Computed values

Within rev-vdW-DF2//r2SCAN+rVV10, Pt(111) + 7.5 Cl/nm² (adsorbed on the bare surface) (0.80 nm² cell) (remark: r2SCAN+rVV10 missed its lab check on level shifts; r2SCAN+rVV10's magnetism here may be an artefact) is found to have a work function of 5.94 eV and a change in work function from the unmodified surface of 0.01 eV. Within PBE0-D3(BJ), the gas-phase reaction Ru(EtCp)2 + H2O → Ru(EtCp)(OH) + EtCpH (remark: not checked against measurements; the saddle lies below the separated products; the barrier from the reactants' complex may be much higher) is found to have an activation enthalpy at 298 K (one step, from separated reactants) of 195.8 kJ/mol and an activation entropy at 298 K and 1 bar (one step, from separated reactants) of -138 J/(mol K).